DFT results

[r2SCAN] tetragonal Ba2InGa4Sn3 intermetallic in P-4m2: volume-normalized absorption cross section of a small nanosphere in water (400–700 nm) = 11 μm²/μm³, volume-normalized absorption cross section of a small nanosphere in water (700–1350 nm) = 4.6 μm²/μm³